Computed values

r2SCAN on HSE06 geometries gives B on Al's site next to B on Al's site in wurtzite AlN (space group P63mc) (charge -1, spin 1/2, about C1 symmetry, nucleus: B with 3 N at 1.58 to 1.59 Å, part of the defect and with the most spin) (remark: this charge is never the stable one; in a test radical the isotropic part was over 25% off the all-electron value) a ¹¹B isotropic HFCC of 128 MHz and a ¹¹B anisotropic hyperfine constant b (A∥ = a + 2b) of 33.8 MHz.
HSE06 on r2SCAN geometries predicts that a Ga atom (bonded to 5 O; 2.62 Å from the defect) at interstitial H (charge -1; as H on metal; nearest metals Zn at 1.6 Å, Ga at 2.6 Å, Zn at 2.7 Å, Zn at 3.0 Å and Ga at 3.0 Å) in amorphous GaZnO_x (Ga/Zn = 1/5) (remark: such values missed their lab check; a learned potential made the glass; usually not the lowest form at this charge; includes a lasting rearrangement of the glass) has a NQCC C_Q for Ga-71 of -13.6 MHz.
HSE06 on r2SCAN geometries predicts that Pt on Si's site at the perfect screw dislocation in Si (space group Fd-3m) (Burgers vector 1/2⟨110⟩, line along ⟨110⟩, core structure: glide set, reconstructed with a double period, one defect per 15.4 Å of line) (remark: the same calculation in r2SCAN missed its lab check) has an E_b to the dislocation (q = 0, E_b > 0 attractive) of 1.65 eV.
RPBE//r2SCAN+rVV10 predicts that the reaction O-AlMe(OiPr)* + H2O → O-Al(OH)(OiPr)* + CH4 (co-reactant's ligand exchange; following O-H* + AlMe2(OiPr) → O-AlMe(OiPr)* + CH4; the grafted Al is bonded to one O and one OH of the surface) on amorphous Ta2O5 with 4.7 OH per nm² (1.27 nm² cell) (remark: not checked against measurements; one patch of a glass that a learned potential made) has an adsorption energy before reaction, E(adsorbed) − E(separated) of -0.28 eV, a reaction energy ΔE, separated reactants → separated products of -1.31 eV, a reaction energy ΔE, separated reactants → separated products, at the most favorable site found of -1.38 eV, a pre-desorption reaction energy, from separated reactants to adsorbed products of -1.13 eV and a desorption energy E_des (gaseous product) of -0.18 eV.
optB88-vdW//rev-vdW-DF2 gives SiH3 adsorbed on Si-terminated MnP-type RhSi(011) (axes b < a < c) precovered with 4.4 CH2CHCH2 per nm² (1.58 nm² cell) (remark: the same calculation in rev-vdW-DF2 missed its lab check on clean surfaces) a formation energy w.r.t. SiH4(g) + H2(g) of -0.59 eV.
DFT (PBEsol) predicts that vacancy-compensated Gd-doped HfO2 in the antipolar Pbca structure, 6.25% Gd on cation sites, 1.56% V_O on O sites (clamped to the polar phase's (111) plane at +2% biaxial strain, in its own lowest orientation, one quasi-random Hf30Gd2O63 cell) (remark: not checked against measurements) has a film energy relative to the polar orthorhombic phase (Pca2_1) film of -8.9 meV per formula unit.
rev-vdW-DF2 predicts that an ordered monolayer of the carboxylic acid C9H18O2 (R-COOH → RCOO* + ½ H2, R = octyl) on bare RuAl(110) (5.32 molecules per nm², 2 per cell) (remark: not checked against measurements; r2SCAN+rVV10's magnetism here may be an artefact) has a grafting energy per molecule from the vapour onto the ungrafted surface (favourable when negative) of -1.96 eV, an energy change per unit area on reaction of the gas with the uncoated surface (negative if energy is released) of -10.4 eV/nm² and a φ (uncoated substrate) of 4.95 eV.
RPBE//rev-vdW-DF2 predicts that CH2 coadsorbed with acac on Ru(0001) (acac preadsorbed at 2.5 nm⁻²) (1.59 nm² cell, acac: acetylacetonate) (remark: the same calculation in rev-vdW-DF2 missed its lab check on clean surfaces) has a formation energy w.r.t. CH4(g) + H2(g) of 1.48 eV.